Calculated properties

When oxygen-vacancy–nitrogen complex near the amorphous SiO$_2$/amorphous InGaZnO$_4$ interface (model no. 2) (a-InGaZnO$_4$ side of interface 1, d = 6.6 Å) is calculated with TASK (remark: one site in one model; a metastable level in HSE06; the glass itself may hold the carrier; the same calculation in HSE06 missed its lab check), the transition level above valence band of amorphous InGaZnO4 (0/-1) is 0.40 eV.
We ran DFT-r2SCAN on Mg-on-Ga substitutional defect near the amorphous Al$_2$O$_3$/amorphous InGaZnO$_4$ heterointerface (a-InGaZnO$_4$ side of interface 1, d = 2.3 Å) (remark: one site in one model; a metastable level in HSE06; the glass itself may hold the carrier; includes a wider rearrangement of the stack; the same calculation in HSE06 missed its lab check) and found that its transition level above valence band of amorphous InGaZnO4 (+1/0) is 0.91 eV.
When O vacancy in the vicinity of the a-InGaZnO$_4$/a-HfO$_2$ interface (site in the amorphous InGaZnO$_4$ film, 6.4 Å off interface 1, bonds to 1 gallium, 2 indium and 1 zinc) is calculated with TASK (remark: one site in one model; the glass itself may hold the carrier; the defect moves or rebonds away from this site; not converged with the cell's size; a lower structure may be missing; the same calculation in HSE06 missed its lab check), the transition level above valence band of amorphous InGaZnO4 (+2/0) is 2.41 eV.